Computed values

| compound | symmetry | method | mixing energy relative to CsRbNa4As2 and CsRbNa4P2 in the Pmm2 structure [meV atom⁻¹] |
|---|---|---|---|
| Cs2Rb2Na8As3P | Fmm2 | PBEsol | 0.277 |